First-principles data

[r²SCAN+rVV10 shifted to the HSE06 gap] NaTlBa2Br6 (space group R3): optical absorption edge at 1 μm⁻¹ (direct transitions only) = 4.91 eV, theoretical onset–gap separation (E_onset − E_gap) = 0.01 eV, optical absorption edge at 10 μm⁻¹ (direct transitions only) = 5.22 eV, α_direct at λ = 589 nm = 0.00 per μm, ideal PCE at 0.5 μm absorber thickness (direct transitions only) = 0.0 %
[r²SCAN] Sr3CrN4 (space group No. 62): distance between the nearest chromium and nitrogen atoms = 1.73 Å, distance between the nearest strontium and nitrogen atoms = 2.52 Å
[r²SCAN] Ta3Cr (space group Immm): N(E_F) with SOC = 0.91 per eV per atom, cohesive energy E_c including the spin-orbit interaction = 6.43 eV atom⁻¹
[r²SCAN] YW2Si2C (space group No. 123): DOS(E_F) = 0.37 per eV per atom